First-principles data

Formula; System; Functional; Remark; Number of the slab's bonds left broken (between the atoms that remain, after relaxing); Number of new bonds in the slab (between the atoms that remain, after relaxing)
Si0.5Ge0.5(100)-(2×1), with one Cl on each dimer atom; one impact of a neutral 25 eV Ar atom, incident along the normal, aimed at a point 0.1 Å from the highest Si atom, on a line that passes 0.64 Å from Cl 1.9 Å above the top and 0.10 Å from Si at the top, slab at 0 K; r2SCAN molecular dynamics; "not checked against measurements; a longer run might end differently; one trajectory, not a mean"; 1; 2